Simulation summary

Within PBEsol, ordered Mg0.25Cd0.5Zn0.25S (P3m1, #156) is found to have a Debye temperature (elastic) of 260.9 K.
ordered GeSe0.75S0.25 (Cm, #8) was studied in PBEsol, where its Debye temperature (elastic) equals 141.1 K.
Ti6Co4CuAg (I4/mmm, #139) was studied in MACE-MPA-0 (machine-learned potential), where its Debye temperature (elastic) equals 346.0 K.
SrPbTeO6 (P312, #149) was studied in PBEsol, where its Debye temperature (elastic) equals 332.8 K.
Within PBEsol, IrCu (I41/amd) is found to have a Debye temperature (elastic) of 340.9 K.
MoPtAl2 (P4/mmm, #123) was studied in PBEsol, where its Debye temperature (elastic) equals 355.4 K.
Within PBEsol, ordered Mg0.5Zn0.5SnAs2 (Pc, #7) is found to have a Debye temperature (elastic) of 252.8 K.
CuAgIn (Cc, #9) was studied in PET-OMat-S (machine-learned potential), where its Debye temperature (elastic) equals 184.5 K.